Ni3Te [Cmcm] | r2SCAN meta-GGA | formation energy 0.03 eV/atom
β-zirconium monosilicide, (010) surface | r2SCAN meta-GGA (remark: on (010), next to Zr) | barrier to splitting gaseous CH4 in r2SCAN 0.74 eV | barrier to splitting adsorbed CH4 in r2SCAN 0.98 eV | transition-state energy for splitting CH4 in r2SCAN 0.74 eV | energy of CH4's fragments side by side in r2SCAN -0.20 eV
calcite-type aluminum orthoborate | r2SCAN meta-GGA | density 3.60 g/cm³ | energy above competing phases 2 meV/atom | cohesive energy 6.62 eV/atom
V₂Si₄O₁₃ [P1, #1] | r2SCAN meta-GGA | volume 15.9 Å³/atom
Cs4Hg2Br3 [P4/mmm], (110) surface | RPBE (remark: relaxed again to an a axis 10% longer than its try's) | adsorption energy of H by RPBE 0.45 eV
NaCuNb₂S₄ [P3m1, #156] | HSE06 hybrid DFT | theoretical least direct gap 0.92 eV | theoretical band gap with spin-orbit coupling 0.58 eV
Al12Ge [R-3] | r2SCAN meta-GGA | net magnetic moment 0.00 μB/atom
TiTaNbMo₂Tc₂ [Cmmm, #65] | r2SCAN meta-GGA | volume 15.8 Å³/atom
RuTeS [Pbca, #61] | r²SCAN+rVV10 | bulk modulus 145 GPa
NaBaSnTaO6 [P4/nmm] | r2SCAN meta-GGA | density 6.99 g/cm³ | energy above competing phases 17 meV/atom | cohesive energy 5.80 eV/atom
Li₂₉MgZnO(CN₂)₁₅(NH₂) [Cm, #8] | r²SCAN+rVV10 | hole self-trapping energy 0.99 eV | depth of the self-trapped hole's level 2.48 eV
chalcopyrite CdSiSb₂ | r2SCAN meta-GGA | net magnetic moment 0.00 μB/atom
Ca₃La₂Si₄B₄O₂₀ [P1̄, #2], ion: Cu, by: interstitial, directions: 1 | HSE06 (on a learned potential's structures, which DFT didn't relax again where its forces were small, with any size correction from that potential's own relaxations, and in HSE06's lattice) | migration barrier for interstitial Cu along the easiest path, by HSE06 2.18 eV
Li₂MgSnSe₄ [I4̄2m, #121] | r²SCAN+rVV10 | theoretical band gap 1.99 eV; vs experiment: Li2MgSnSe4 (orthorhombic): band gap 2.62 eV
CuZnSi₃N₅ [P2₁, #4] | r2SCAN meta-GGA | volume 10.0 Å³/atom
YAl2C2 [P63/mmc] | r2SCAN meta-GGA | formation energy -0.39 eV/atom